Computed values

## beta′-ZnAu, under biaxial strain of +0.8% in the (001) plane
PBEsol results
bulk resistivity × MFP, basal plane: 8.163 10⁻¹⁶ Ω m²
ρ × λ parallel to the c axis: 8.122 10⁻¹⁶ Ω m²
average of the two in-plane principal stresses (tension taken as positive): -0.139 GPa

## ZnCd3S4 (space group P-43m)
PBEsol results
calculated band gap E_g: 1.20 eV